First-principles data

tetragonal CaPbTe<sub>2</sub> (space group No. 123)
functional: LDA
elastic tensor component C<sub>13</sub>: 10.10 GPa
elastic tensor component C<sub>33</sub>: 129.2 GPa
elastic tensor component C<sub>44</sub>: 13.36 GPa
Poisson's ratio (Hill): 0.272
longitudinal sound velocity v<sub>l</sub> (polycrystalline): 3.566 km/s
shear sound speed (polycrystalline): 1.995 km/s

tetragonal Mg<sub>2</sub>S<sub>4</sub>SeZn<sub>3</sub> (space group No. 119)
functional: r2SCAN+D4
m<sub>h</sub>* (harmonic average over directions): 0.535 m₀

rhombohedral Ag<sub>2</sub>LaZn (space group No. 166), on the lattice of MgLaAg2
functional: SCAN+rVV10
DOS within ~0.2 eV of E<sub>F</sub>: 0.717 states/eV per atom
⟨v<sub>F</sub>⟩: 5.140 10⁵ m/s

černýite (CdCu<sub>2</sub>S<sub>4</sub>Sn), at 3 GPa
functional: PBEsol
atomic volume: 19.9 Å³/atom

Li2SrOsO6 (space group Fm-3m)
functional: r2SCAN
remark: doubtful
average electron effective mass: 0.81 m₀

trigonal AlBaGe<sub>2</sub>In (space group No. 156)
functional: HSE06
remark: without LO-TO splitting
ω<sub>max</sub>(Γ): 259 cm⁻¹

rhombohedral AlMg<sub>3</sub>O<sub>6</sub>Sc (space group No. 160)
functional: r2SCAN
m<sub>h</sub>* (harmonic average over directions): 1.321 m₀

hexagonal MoSiZr (space group No. 189)
functional: r2SCAN
atomic volume: 16.8 Å³/atom